SnCuCaO4 (space group I4mm) by DFT-PBEsol => unit-cell parameter a 3.766 Å, lattice constant c 11.50 Å, crystallographic density Dx 5.831 g/cc, average nearest-neighbor distance ⟨dNN⟩ 2.043 Å, d_min(O–first shell) 1.888 Å, first-shell O bond distance (max.) 2.300 Å
Ga5InN6 (space group Cm), +1% uniaxial strain parallel to [001] by DFT-r2SCAN => unit-cell parameter a 16.90 Å, lattice parameter b 3.235 Å, lattice constant c 5.333 Å, crystallographic density Dx 6.236 g/cc, average nearest-neighbor distance ⟨dNN⟩ 1.963 Å, d_min(N–first shell) 1.912 Å